DFT results

Pb2FeNbO6 in R3; r2SCAN+U; heat of formation -2.03 eV/atom
NiCuSi in P63/mmc; r2SCAN, for the best-conducting or the mean polarisation (remark: above a zero of ε1 at 1.80 eV that is too damped to count); E_pl of the lowest plasmon mode (best-conducting or average polarization) 19.02 eV
zinc oxide in P63mc; HSE06; calculated direct gap E_g^dir 2.47 eV; vs experimental value: ZnO (hexagonal, P63mc): band gap = 3.3 eV
KOF in I4mm; HSE06; calculated direct gap E_g^dir 5.23 eV
Th3PoO8 in Cm; r2SCAN; heat of formation -3.40 eV/atom
FeSb2 in Pnnm, (001) surface; r2SCAN; workfunction 4.28 eV
KN3H in P1; HSE06; heat of formation -0.13 eV/atom
NaCu2VO4 in I-42m, temperature: 600, bands: hse06, carriers: holes, doping: 19; phonons at Γ and the response to a field (r2SCAN+U); ε_static as supplied to AMSET 9.2; effective POP energy 48 meV